DFT results

gas-phase protolysis Pt(CH3)3Cp + HBr → Pt(CH3)2CpBr + CH4 | PW6B95-D3(BJ)//ωB97X-D3(BJ) (remark: the same calculation in ωB97M-V missed its lab check on activation energies) | enthalpy of the singlet transition state for step 2 of 2 relative to the separated reactants at 298 K: 90.2 kJ mol⁻¹